Computed values

[DFT (r2SCAN)] Rh atom inserted into amorphous Sc2O3, charge state -1, averaged over the lowest-energy site in each cell (remark: this method missed its lab check; a learned potential made the glass): NN distance around Rh = 2.08 angstrom